Calculated properties

## bilayer CrCu2Se4
r2SCAN+rVV10 results
layer-breathing force constant per unit area (K$_{z}$): 63.3 GPa/nm
shear stiffness: 24.3 GPa/nm
vertical distance between the layers' facing surface atoms: 2.50 angstrom

## CsHg$_{5}$Cl$_{11}$ (2L)
r2SCAN+rVV10 results
remark: this method failed a lab check: normal stiffness
layer-breathing force constant per unit area (K$_{z}$): 43.7 GPa/nm

## Sb$_{2}$TeSe$_{2}$ (2L)
r2SCAN+rVV10 results
layer-breathing force constant per unit area (K$_{z}$): 39.5 GPa/nm
shear stiffness: 16.1 GPa/nm
vertical distance between the layers' facing surface atoms: 2.98 angstrom

## BiTeCl (2L)
r2SCAN+rVV10 results
remark: this method failed a lab check: normal stiffness
layer-breathing force constant per unit area (K$_{z}$): 33.7 GPa/nm

## bilayer IrNiTe4
r2SCAN+rVV10 results
layer-breathing force constant per unit area (K$_{z}$): 101 GPa/nm
shear stiffness: 27.1 GPa/nm
vertical distance between the layers' facing surface atoms: 2.60 angstrom

## Sb$_{2}$AsS$_{2}$ (2L)
r2SCAN+rVV10 results
remark: this method failed a lab check: normal stiffness
layer-breathing force constant per unit area (K$_{z}$): 102 GPa/nm

## bilayer NbPdTe5
r2SCAN+rVV10 results
layer-breathing force constant per unit area (K$_{z}$): 48.7 GPa/nm
shear stiffness: 11.1 GPa/nm
vertical distance between the layers' facing surface atoms: 2.32 angstrom

## MgIn$_{2}$Se$_{4}$ (2L)
r2SCAN+rVV10 results
layer-breathing force constant per unit area (K$_{z}$): 39.8 GPa/nm
shear stiffness: 9.58 GPa/nm
vertical distance between the layers' facing surface atoms: 3.14 angstrom

## Mg$_{2}$Al$_{2}$S$_{5}$ (2L)
r2SCAN+rVV10 results
layer-breathing force constant per unit area (K$_{z}$): 41.4 GPa/nm
shear stiffness: 11.5 GPa/nm
vertical distance between the layers' facing surface atoms: 3.25 angstrom

## NiO$_{2}$ (2L)
r2SCAN+rVV10 results
remark: this method failed a lab check: normal stiffness
layer-breathing force constant per unit area (K$_{z}$): 97.7 GPa/nm

## YI$_{3}$ (2L)
r2SCAN+rVV10 results
remark: this method failed a lab check: normal stiffness
layer-breathing force constant per unit area (K$_{z}$): 31.8 GPa/nm

## bilayer HfTeS4
r2SCAN+rVV10 results
layer-breathing force constant per unit area (K$_{z}$): 49.9 GPa/nm
shear stiffness: 13.8 GPa/nm
vertical distance between the layers' facing surface atoms: 2.94 angstrom

## TaCo$_{2}$Te$_{2}$ (2L)
r2SCAN+rVV10 results
layer-breathing force constant per unit area (K$_{z}$): 54.5 GPa/nm
shear stiffness: 13.7 GPa/nm
vertical distance between the layers' facing surface atoms: 3.54 angstrom

## TaRhTe$_{4}$ (2L)
r2SCAN+rVV10 results
layer-breathing force constant per unit area (K$_{z}$): 54.8 GPa/nm
shear stiffness: 18.8 GPa/nm
vertical distance between the layers' facing surface atoms: 2.77 angstrom